Computed values

According to r2SCAN+U, Ge₂NiO₃₂Ti₁₃ in Immm has a formation energy of -2.93 eV/atom. According to r²SCAN, Be₂N₃Ta in Cmc2₁ has an electronic permittivity by r2SCAN of 6.16. According to r2SCAN+U, at the ground state's structure, Ac₉Br₃₆Ca₁₈NP₈ in P3m1 has an estimated depth of Ce³⁺'s 5d level below the conduction band of 0.26 eV. At the r2SCAN+rVV10 level, ScSiTe3 in R-3 shows a volume of 30.5 Å³/atom. At the HSE06+D3 level, AsBaLaO in P2₁/c shows a formation energy of -2.28 eV/atom. In experiments on SrCoO3 (Pm-3m), the density is 5.605 g/cm³ (perovskite, from unit-cell volume). According to r²SCAN, cubic perovskite SrCoO3 in Pm-3m has a density of 5.92 g/cm³, an energy above competing phases of 94 meV/atom, a cohesive energy of 4.95 eV/atom and a states at Fermi level of 0.54 per eV per atom. At the r2SCAN+rVV10 level, BrCu₃FGaLa₅Si₄ in R3m shows a mean surface energy of the equilibrium shape of 0.70 J/m², a share of the equilibrium shape on its main form of face of 63 %, a flatness of the equilibrium shape of 3.35, an elongation of the equilibrium shape of 1, a sphericity of the equilibrium shape of 0.72 and a formation energy of a 5 nm particle of -1.023 eV per atom. At the r2SCAN+rVV10 level, As₃GaSnZn in Imm2 shows a formation energy of -0.27 eV/atom.